## intermetallic Nb₃Au₂ (space group I4/mmm), gallium at the gold position (Ga_Au), on 1 of 10 sublattice sites
r²SCAN+SOC results
density of states within about 0.4 eV of the Fermi energy: 0.581 states/eV per atom

## intermetallic Zr₂Rh₂Ag (space group P4/mbm)
sX-LDA results
remark: doubtful
density of states within about 0.2 eV of the Fermi energy: 0.744 states/eV per atom

## yttrium boride YB₆ (space group Pm3̄m), (110) face, film thickness 11.5 Å
PBEsol results
electron work function: 5.22 eV
observed: YB6 (Pm-3m): work function = 2.22 eV (extrapolated to 0 K; increases linearly with temperature, thermionic emission)

## barium bismuth oxide BaBi₂O₆ (space group Fddd)
PBEsol results
directionally averaged hole effective mass (harmonic mean): 2.045 m_e